Simulation summary

Calculations on LuO3 in Cmcm (-1% biaxial strain in the (001) plane) with hybrid DFT (HSE06) yield a computed VBM–CBM gap of 0.00 eV. Calculations on TaNbRu4Co2 in I4/mmm with DFT-PBEsol (remark: without LO-TO splitting) yield a highest optical phonon frequency at Γ of 251 cm⁻¹.